Computed values

At the DFT (PBEsol) level, P21/c Hf$_{0.5}$Zr$_{0.5}$O$_2$ with 12.5% of the cations replaced by Bi, charge-balanced by O vacancies at 3.12% site concentration (cell and ions relaxed to zero stress, single Hf$_{14}$Zr$_{14}$Bi$_4$O$_{62}$ SQS cell) shows a mean static dielectric constant at fixed strain of 21.5, a lowest principal low-frequency permittivity at constant strain, electronic plus ionic of 18.0, an intermediate principal clamped static permittivity ε^S of 21.7 and a highest principal component of the static clamped-strain permittivity of 24.7.
At the r²SCAN on r²SCAN+rVV10 geometries level, a surface Mo atom (bonded to O and 10 Mo, and to S of the adsorbate; 1.1 Å below the adsorbate-free surface's top heavy atom) beside intact adsorbed thiophene on Mo(110) slab with a p(2×1) array of O adatoms in threefold-coordinated hollows (½ monolayer) (surface concentration Γ = 0.89 nm⁻²) shows a ground-state QTAIM charge of Mo of 0.42 e and a Mo Bader charge (core-hole state, incl. hole charge) of -0.01 e.